DFT results

Formula & System & Theory & Remark & Result \\
\hline
(110) face of silicon with one hydrogen atom chemisorbed on each outermost atom & band of the bend of SiH bonded to three Si (10 modes per cell) at the reacting site before the step Si-H* + MoO2Cl2 → Si-MoO2Cl* + HCl, 1.3 nm² cell & DFT-PBEsol & not checked against measurements; rough, from few k-points & infrared intensity (per cell, summed over both in-plane directions) 2600 km/mol \\
CO adsorbed on Ir(111) precovered with 3.9 CH per nm² & 1.03 nm² cell & rev-vdW-DF2 & this method missed its lab check on clean surfaces & adsorption energy (negative if bound) -2.01 eV; change in adsorption energy from the clean surface (positive if weaker) 0.17 eV \\